Calculated properties

[WC] Cu3Ni(1 1 1) slab [No. 221], t_film = 8.2 Å: density of states within about 0.2 eV of the Fermi energy = 0.508 states/eV per atom
[PET-OMat-S (machine-learned potential)] HfS2Se2Ti [No. 10], point defect Ti_i⁰, supercell size: 24 atoms, reference: pure elements (remark: doubtful: it includes the strain energy of another functional's geometry): defect formation energy = -1.86 eV
[DFT (PBE)] AlPPt2Ti2 [No. 160], point defect Ir_Pt (next to 1 Al, 3 P and 4 Ti), 1/8 substitution: a-axis length = 4.179 Å, unit-cell edge length c = 20.67 Å, average nearest-neighbor distance at the 8-coordinate dopant site = 2.541 Å, relative change in volume per atom = -0.325 %
[DFT (PBEsol)] A-lanthanum oxide, biaxially strained by +1.5% in the (0001) plane: a-axis length = 3.963 Å, unit-cell edge length c = 5.937 Å [measured: unstrained La2O3 (hP5, P-3m1): a = 3.94 Å]
[DFT-LDA] AgNaSc2Te4 [No. 123], point defect I_Te (next to 2 Ag and 4 Sc), 1/16 substitution (remark: doubtful: it includes the strain energy of another functional's geometry): ΔE_sub = -0.03 eV
[DFT (PBEsol)] Ta6SnPb [Pm-3], neutral Sn vacancy, 32-atom cell: average outward movement of the atoms coordinating the defect site = -0.083 Å, displacement d_max of the most displaced host atom = 0.092 Å
[PBEsol+D3(BJ)] face-centered cubic copper(0 0 1) slab, t_film = 5.5 Å: density of states within about 0.2 eV of the Fermi energy = 0.279 states/eV per atom
[DFT (PBEsol)] Cu2InO4Sc(11-20) slab [No. 164], t_film = 6.5 Å: calculated energy band gap = 0.63 eV
[DFT (PBEsol)] Al2CoNi(0 0 1) slab [No. 4], t_film = 9.1 Å: work function = 4.47 eV
[DFT (PBE)] InN [F-43m], (110) surface, 8.9 Å film: average nearest-neighbour interatomic distance = 2.143 Å, slab thickness between the outermost nuclei = 7.253 Å, shortest interatomic distance d_min = 2.086 Å
[HSE06@PBE] HfO3Zn [No. 155]: calculated energy band gap = 5.27 eV
[HSEsol] diamond cubic Si [Fd-3m], (111) surface, 15.8 Å film, hydrogen-capped: calculated lowest direct bandgap = 2.321 eV [measured: bulk Si (Fd-3m): smallest direct gap 3.4 eV (300 K)]
[MS2] F6KNaV [No. 216], point defect Fe_V, 1/4 substitution (remark: doubtful): density of states within about 0.4 eV of the Fermi energy = 0.465 states/eV per atom, spin polarization P close to the Fermi level = 52.92 %
[DFT (PBE)] MgNb2O5(0 0 1) slab [No. 63], t_film = 14.7 Å: work function = 4.27 eV
[DFT (PBEsol)] C3V2W(10-10) slab [No. 190], t_film = 4.3 Å: average nearest-neighbour interatomic distance = 1.982 Å, slab thickness between the outermost nuclei = 2.625 Å, shortest interatomic distance d_min = 1.926 Å
[vdW-DF-cx] Al2RhRu, (110) thin film, around 10 angstroms thick, outermost aluminum swapped out for germanium: density of states within about 0.2 eV of the Fermi energy = 0.458 states/eV per atom
[DFT (PBEsol)] C54 TiSi2 [Fddd]: E_f = -0.67 eV per atom [measured: formation enthalpy -42.9 kcal/mol (298 K)]
[DFT (PBEsol)] Hf2Zr2AuCu [C2/m], (100) surface, 11.2 Å film: work function = 4.02 eV
[DFT (PBEsol)] ordered Sc0.75Al0.25N(11-20) slab [No. 166], t_film = 7.7 Å: conduction band minimum below the vacuum level = 3.23 eV
[r2SCAN meta-GGA] monoclinic gallium oxide(1 0 0) slab, t_film = 6.1 Å: calculated energy band gap = 2.64 eV [measured: bulk Ga2O3 (β, C2/m): optical gap 4.7 eV (single crystal, (100) face, UV transmission)]
[DFT (PBEsol)] ordered Si1.5Ge0.5C [No. 119] (remark: without LO-TO splitting): highest Γ-point phonon frequency = 735 1/cm
[DFT (PBEsol)] Fe4Ni(1 1 0) slab [No. 87], t_film = 13.3 Å: surface energy γ = 2.99 J/m^2
[DFT (PBEsol)] N2WZr [No. 187]: density of states within about 0.4 eV of the Fermi energy = 0.393 states/eV per atom
[HSE06 hybrid DFT] As4Fe3Li4MnO16 [No. 6] (remark: not the ground state; doubtful: it includes the strain energy of another functional's geometry): LiMnAsO4–LiFeAsO4 mixing energy (Pnma endmembers as reference) = 0.451 meV atom⁻¹